Simulation summary

1. PdPt2F9 (C2): r²SCAN avg. spin mag. moment per Pd (own + induced) 1 μ_B
2. orthorhombic perovskite CrCaO3: r²SCAN+U avg. spin mag. moment per Cr (own + induced) 2 μ_B
3. EuIrGe2 (Cmcm): r²SCAN+U avg. spin mag. moment per Eu (own + induced) 7.06 μ_B
4. MnRb3F7 (P4/mbm, no. 127): r²SCAN+U avg. spin mag. moment per Mn (own + induced) 3 μ_B
5. SnPdRh2 (Fm-3m, no. 225): r²SCAN avg. spin mag. moment per Rh (own + induced) 0.37 μ_B
6. RhCrV2 (P4/mmm, no. 123): r²SCAN avg. spin mag. moment per V (own + induced) 1.59 μ_B, avg. spin mag. moment per Cr (own + induced) 2.11 μ_B
7. RhCa2O4 (Cmmm, no. 65): r²SCAN avg. spin mag. moment per Rh (own + induced) 0.98 μ_B
8. Sr2NiB2O6 (C2/m, no. 12): r²SCAN+U avg. spin mag. moment per Ni (own + induced) 2 μ_B